When the (11-21) surface of Nb2ZnSr3O9 in No. 164 (terminated by O (out of NbO2), with SrO, NbO (out of NbO2) and SrO beneath, from the bulk band edges) is calculated with HSE06, the electron affinity χ is 1.8 eV. We ran r2SCAN on the (100) surface of CuBi2KS4 in No. 36 (CuBi2KS4-terminated, with CuBi2KS4 beneath, from the bulk band edges) and found that its electron affinity χ is 3.6 eV.